Computed values

Crystal  Symmetry  System  Theory  Remark  Result
NbW5Mo2  I4/mmm  neutral Mo-on-Nb antisite, 32-atom cell, from the pure elements  SG4  doubtful: it includes the strain energy of another functional's geometry  defect formation energy 0.28 eV
Ti2NiAl3 intermetallic  -  film, in (10-10) orientation,, about 9 Å thick (on the ordered crystal's own axes), with Cu for the outermost Al  DFT-HSE06  doubtful  work function φ 3.89 eV
monoclinic strontium orthosilicate  -  Ag-on-Sr substitution (8-fold site), 1 in 8  SCAN+rVV10  -  net spin magnetization integrated over the cell 0.999 μB; maximum spin magnetic moment on a single atom 0.444 μB
ordered PbS0.5Se0.5  P4/mmm  neutral S monovacancy, 32-atom cell, from the pure elements  DFT-PBEsol  -  defect formation energy 2.14 eV